{"compound": "the gas-phase dissociation MoO2(OH)⁺ → MoO(OH) + O⁺", "method": "ωB97M-V//ωB97X-D3(BJ)", "remark": "not checked against measurements", "ΔE_diss(0 K) [eV]": 10.89}